PBEsol predicts that intermetallic Ru2PtCuAl2 in C2 has a lowest optical phonon at the zone centre (negative if imaginary) of 96.17 cm⁻¹, an electron-phonon coupling constant λ of 0.368 and an electrons' mean free path at 300 K of 5.214 nm.